Q: What does rVV10 give for a sheet of HfTiS2Se2 in P2/m (1 layer) (remark: doubtful: the gap is so narrow that the bands may be crossed or inverted)?
A: The calculated direct band gap is 0.102 eV.